DFT results

## h-BN (space group P63/mmc), +1.6% uniaxial strain along [11-20]
DFT-LDA results
electron effective mass: 0.44 m_e

## Cu2InGaO4 (space group P2/m, no. 10)
PBE+U results
remark: doubtful
hole mass (harmonic mean over directions): 1.216 m_e